Computed values

Calculations on cubic CaRuO3 (Pm-3m, no. 221) with DFT-PBE (remark: doubtful) yield a net spin moment of 0.37 Bohr magnetons per atom.
Calculations on Mn2RhNiAs2 (Pm, no. 6) with DFT-PBE yield a net spin moment of 1.09 Bohr magnetons per atom.
With DFT-PBEsol, we obtain for TiMnGa2 (Cmmm, no. 65) a net spin moment of 0.55 Bohr magnetons per atom.
Calculations on YTiFe2Co2 (Imm2, no. 44) with DFT-PBE (remark: doubtful) yield a net spin moment of 0.79 Bohr magnetons per atom.
With DFT-r2SCAN, we obtain for Ca4Fe6O13 (Fmm2) a net spin moment of 0.00 Bohr magnetons per atom.
With DFT-PBE, we obtain for Mn3Co3Pt2 (P4mm) (-2% biaxial strain in the (001) plane) (remark: not the ground state) a net spin moment of 2.06 Bohr magnetons per atom.
Calculations on Co4InTl (P-6m2, no. 187) (under an applied pressure of 6 GPa) with DFT-r2SCAN yield a net spin moment of 1.01 Bohr magnetons per atom.
With DFT-PBE, we obtain for MnCoPtNi (Pmmm, no. 47) ((001) plane strained biaxially by +1.5%) a net spin moment of 1.47 Bohr magnetons per atom.